Computed values

crystal; space group; method; ΔE_mix vs. Cmmm Fe3Pd5 and Cmmm Fe3Ni5 [meV per atom]
Fe3Ni3Pd2; Cmmm; DFT-PBEsol; 29.45